DFT results

BaSrZrS$_2$Te$_2$ in Cmcm, orthorhombic by PET-OMat-S+D3(BJ) (machine-learned potential) (remark: doubtful: the cell and its end members may not have kept one structure) => energy of mixing from Ba2ZrS2Te2 and Sr2ZrS2Te2 in the I4/mmm structure 4.354 meV/atom
TiRuPtAl in P4mm, tetragonal by PBEsol (remark: without LO-TO splitting) => highest zone-center phonon frequency 390 cm⁻¹
HgPF$_6$Br in P1, triclinic, sheet, 2-layer by LDA (remark: doubtful) => ionization potential 10.2 eV
Mn$_6$FeCo$_5$ in Immm, orthorhombic, (001) face, 17.8 Å thick film by PBEsol => surface energy 2.8 J/m²
LaUAs$_2$ in P4/mmm, tetragonal, (110) face, 8.8 Å thick film by PBEsol => net magnetic moment 0.6 μB per atom
Nb$_3$Rh$_7$ in C2/m, monoclinic, (100) face, 13.7 Å thick film by r²SCAN => work function 4.0 eV
Ca2LaRuO6 (calcium lanthanum ruthenium oxide) in Pc, Sr_Ca (6-fold site), 1 in 8 by TM (remark: not the ground state) => net spin moment of the cell 12 μB, largest spin moment on one atom 1.995 μB
NbSiSb in P4/nmm, tetragonal by PBEsol => density of states within about 0.4 eV of the Fermi level 0.218 states/eV per atom
Mg$_2$Rh$_5$AlB$_2$ in P4/mbm, tetragonal, Ni-for-Rh substitution (4-fold site), dopant: Ni, 10% by HSE03 => density of states within about 0.4 eV of the Fermi level 0.215 states/eV per atom
HgGa4As4S in R3m by HSE06 => lattice constant a 4.032 Å, lattice constant c 49.84 Å, density 5.760 g/cm³, mean distance to the nearest neighbour 2.436 Å, shortest distance between two atoms 2.291 Å
SrLaIr in P3m1, trigonal, Y-for-La substitution, substituted fraction x = 1/9 by mBEEF (remark: doubtful: it includes the strain energy of another functional's geometry) => substitution energy 0.4 eV
Sc3Pd2Zn7 in C2/m, neutral Sc vacancy (15-fold site), 36-atom cell by r²SCAN => mean outward shift of the defect site's first shell of neighbours -0.001 Å, largest shift of a host atom 0.194 Å